DFT results

gas-phase dissociation BEt2⁺ → BEt + C2H5⁺
functional: ωB97M-V//ωB97X-D3(BJ)
remark: not checked against measurements
energy change on dissociation at 0 K: 5.25 eV

the gas-phase dissociation AlH(SiMe3)⁻ → Al(SiMe3) + H⁻
functional: ωB97M-V//ωB97X-D3(BJ)
remark: not checked against measurements
energy change on dissociation at 0 K: 2.74 eV